DFT results

According to hybrid DFT (HSE06), potassium copper cobalt hydride (K$_{2}$CuCoH$_{6}$) [#164] (remark: without LO-TO splitting) has a highest zone-center phonon of 1728 cm⁻¹.